| compound | symmetry | system | method | remark | result | observed |
|---|---|---|---|---|---|---|
| GaAl2As3 | P63mc | - | r2SCAN+rVV10 | - | magnetic moment 0.00 Bohr magnetons per atom | - |
| Lu3ZnAs3Te | I-43m | - | r2SCAN meta-GGA | - | shear modulus 38 GPa; Young's modulus of elasticity 93 GPa | - |
| CaLaNb2O3N3 | Pm | - | HSE06 hybrid DFT | - | magnetic moment 0.00 Bohr magnetons per atom | - |
| MoTeSe | P63mc | - | r2SCAN+rVV10 | - | B_0 46 GPa | - |
| ZrNiH3 | Cmcm | - | r2SCAN meta-GGA | - | magnetic moment 0.00 Bohr magnetons per atom | - |
| MgHg2S3 | Imm2 | - | r2SCAN+rVV10 | - | B_0 61 GPa | - |
| Ba4RuSi | P4/nmm | - | r2SCAN meta-GGA | - | cell volume per atom 48.4 Å3/atom | - |
| Pt2ThSe4 | I41/a | gap: HSE06 | r2SCAN+rVV10 with the gap of HSE06, with independent particles | - | thickness for OD 3 at 193 nm 51 nm; 193 nm refractive index (RI) of the film 2.30; thin-film extinction coefficient (k) at λ = 193 nm 2.05 | - |
| rocksalt gallium arsenide | - | - | r2SCAN meta-GGA | - | B_0 83 GPa | GaAs (F-43m): bulk modulus 74.8 GPa (single crystal, 300 K, from single-crystal elastic constants) |
| wurtzite zinc sulfide | P63mc | temperature: 300 | Boltzmann equation in r2SCAN | - | average κ_L at 300 K (BTE, r2SCAN) 36.49 W m⁻¹ K⁻¹; lattice thermal conductivity along the least conductive direction at 300 K (r2SCAN) 36.1 W m⁻¹ K⁻¹; ratio of largest to smallest principal lattice thermal conductivity at 300 K from the phonon Boltzmann equation at the r²SCAN level 1.04; mean fractional phonon linewidth at T = 300 K from r²SCAN Boltzmann transport calculations 1.84 %; ratio of coherence conductivity κ_c to total lattice thermal conductivity κ_L at 300 K (BTE with the r2SCAN functional) 0.20 % | ZnS (phase not stated): thermal conductivity 27 W/(m K) (grade ZnS(m)) |
| lanthanum disilicide (LaSi2) | P42/mmc | - | r2SCAN meta-GGA | - | cell volume per atom 21.8 Å3/atom | - |
| Li2MgTiO4 | Pc | - | r2SCAN meta-GGA | without LO-TO splitting | ω_max(Γ) 767 cm⁻¹ | - |
| Rb2KAg9Au6 | Pnma | - | r2SCAN meta-GGA | - | magnetic moment 0.00 Bohr magnetons per atom | - |
| NaBiFeNbO6 | R3 | - | HSE06, on the structure from r2SCAN+U | - | optical dielectric constant 5.11 | - |
| Sc2WO6 | P42/mnm | (110) surface | r2SCAN meta-GGA | - | ionization energy 7.37 eV | - |
| HgAs2O6 | P-31m | (10-10) surface plane | r2SCAN meta-GGA | - | specific surface energy 0.77 J/m^2 | - |
| Ti2Nb2In | P4/nmm | - | r2SCAN meta-GGA | - | ω_log (r2SCAN) 14.2 meV; defect-free London length λ_L with the r2SCAN functional 59 nm; clean-limit coherence length (r2SCAN) 36 nm; superconducting gap variation over the Fermi surface (r2SCAN) 60 %; twice the first moment of the Eliashberg function α²F(ω) in r2SCAN 280 meV² | - |
| TaW2B | Cmcm | (170) surface | r2SCAN meta-GGA | - | specific surface energy 3.58 J/m^2 | - |
| A15 Mo3Ge | Pm-3n | (321) surface plane | r2SCAN meta-GGA | - | specific surface energy 2.66 J/m^2 | - |
| YTa3O9 | P21/m | - | HSE06 hybrid DFT | - | calculated band gap E_g 4.93 eV | - |
| ScTh4O4S5 | I4/mmm | - | r2SCAN+rVV10 | - | ρ_calc 7.76 g/cm^3; E_hull (compound itself excluded from the hull) 42 meV per atom; atomisation energy per atom 7.18 eV per atom; DOS at E_F 0.13 per eV per atom | - |
| LiLaZn12 | Fm-3c | spin-orbit: if heavy | phonons alone in r2SCAN, at 300 K | - | phonon contribution to the electrical resistivity at 300 K at the r2SCAN level, with any spin-orbit coupling (SOC) correction included 21.77 μΩ cm; electron MFP at 300 K (r²SCAN, incl. SOC correction if any) 17.9 nm | - |
| BiCuSe2 | R-3m | - | r2SCANh | - | calculated band gap E_g 0.61 eV | - |
| CdZn2I6 | Pc | (110) surface plane | r2SCAN+rVV10 | - | specific surface energy 0.15 J/m^2 | - |
| Ca2GeN2 | P42/mbc | - | r2SCAN meta-GGA | - | heat of formation -0.97 eV per atom | - |
| Cu8ZnCoTa6O24 | R-3 | - | r2SCAN+U | - | phonon mean free path at 50% cumulative lattice thermal conductivity at 300 K (BTE, r2SCAN+U) 3.3 nm; Γ_4ph/Γ_total of heat-carrying phonons at 300 K (r2SCAN+U, BTE) 26.7 % | - |
| TcAlGe | P4/nmm | temperature: 300 | r2SCAN meta-GGA | - | κ_L along c at 300 K (r2SCAN-BTE) 12.57 W m⁻¹ K⁻¹; increase in κ_L from natural abundance to isotopically pure at 300 K in r2SCAN 6.9 % | - |
| Sr2LuTaN4 | P2/c | - | HSE06 hybrid DFT | - | calculated band gap E_g 1.70 eV | - |
| Al9Sb5Te6 | Pmm2 | (011) surface plane | r2SCAN+rVV10 | perhaps lowered by a distortion | specific surface energy 0.55 J/m^2 | - |
| Co2Pd3O9 | P-1 | - | r2SCAN meta-GGA | - | cell volume per atom 9.9 Å3/atom | - |
| YAuTe2 | P-421m | temperature: 600, bands: hse06, carriers: holes, doping: 19 | strained cells' levels (r2SCAN, without spin-orbit coupling) | - | deformation potential constant for holes 1.7 eV | - |
| Bi3V3O11 | R-3 | - | r2SCAN meta-GGA | - | calculated band gap E_g 0.24 eV | - |